First-principles data

1. CaCd on amorphous SiO2: r²SCAN (remark: a learned potential made the glass) unrelaxed interfacial separation energy per unit area 2.124 J m⁻²
2. Hf$_{3}$Be/amorphous silica: r²SCAN (remark: a learned potential made the glass) unrelaxed interfacial separation energy per unit area 2.875 J m⁻²